First-principles data

compound & system & functional & result \\
\hline
prereaction complex for gas-phase formation of RuO(OH)$_2$F$_2$ and HF from RuO(OH)F$_3$ and H$_2$O by protonolysis & singlet & ωB97X-V & H-F internuclear distance for the bond formed in going from reactants to products 2.22 Å; Mayer bond order for the hydrogen–fluorine bond established in the course of the reaction 0.00 \\
gas-phase TS for protolytic formation of Mo(CH$_3$CH$_2$O)F$_5$ from MoF$_6$ and CH$_3$CH$_2$OH with release of HF & singlet path & ωB97X-D3(BJ) & bond-forming H···F distance 1.09 Å; MBO of the forming H–F bond 0.58 \\
gas-phase TS for protolytic formation of Rh(HCOO)F$_5$ from RhF$_6$ and HCOOH with release of HF & quartet path, step 3 of 3 & ωB97X-D3(BJ) & H-F internuclear distance for the bond formed in going from reactants to products 0.95 Å; Mayer bond order for the hydrogen–fluorine bond established in the course of the reaction 0.89 \\
the transition state of the gas-phase protolysis Ir(CH3O)F5 + CH3OH → Ir(CH3O)2F4 + HF & quartet path, step 2 of 2 & ωB97X-D3(BJ) & H-F internuclear distance for the bond formed in going from reactants to products 0.94 Å; Mayer bond order for the hydrogen–fluorine bond established in the course of the reaction 0.92 \\